Calculated properties

Calculations on the (100) surface of KH2NiPO5 (Pmn21) (11.0 Å film) with HISS yield a magnetic moment of 0.20 μB/atom.
With r²SCAN, we obtain for CuNi (0 0 1) (C2/m) (8.5 Å film) a magnetic moment of 0.25 μB/atom.
Calculations on CaMnCl6 (C2) with rVV10 yield a magnetic moment of 0.38 μB/atom.
With GGA-PBEsol, we obtain for Co<sub>6</sub>PtFe<sub>2</sub> (C2/m) a magnetic moment of 1.70 μB/atom.